{"compound": "Mo3Sn", "space_group": "P63/mmc", "system": "(0001) surface, 9.3 Å film", "method": "PW91", "density of states within about 0.2 eV of the Fermi level [states/eV per atom]": 0.467}
{"compound": "SnSiTe", "space_group": "P4/nmm", "system": "sheet, 2 layers", "method": "PBE", "density of states within about 0.2 eV of the Fermi level [states/eV per atom]": 0.462}
{"compound": "rock-salt HfN", "space_group": "Fm-3m", "system": "(001)-oriented surface, 6.8-Å-thick slab", "method": "r²SCAN", "density of states within about 0.2 eV of the Fermi level [states/eV per atom]": 0.312}
{"compound": "B2 NiAl", "space_group": "Pm-3m", "system": "(110) surface, 14.2 Å film", "method": "PW91", "density of states within about 0.2 eV of the Fermi level [states/eV per atom]": 0.482}
{"compound": "Au2 Pd1", "system": "(001) surface slab, thickness ≈ 12 Å, Li substituted for the outermost Au", "method": "PBE", "density of states within about 0.2 eV of the Fermi level [states/eV per atom]": 0.328}
{"compound": "Co1 Fe1", "system": "(010) surface slab, thickness ≈ 12 Å, indexed as {110} in the underlying cubic cell", "method": "WC", "density of states within about 0.2 eV of the Fermi level [states/eV per atom]": 0.960, "spin polarisation near the Fermi level [%]": -61.19, "largest spin moment on one atom [μB]": 2.754}
{"compound": "C1 N2 Ta3", "space_group": "Imm2", "system": "(010)-oriented surface, 4.5-Å-thick slab", "method": "PBE", "density of states within about 0.2 eV of the Fermi level [states/eV per atom]": 0.948}
{"compound": "MnP-type CrP", "system": "(001)-oriented surface, 8.8-Å-thick slab", "method": "r²SCAN", "remark": "doubtful", "density of states within about 0.2 eV of the Fermi level [states/eV per atom]": 1.068}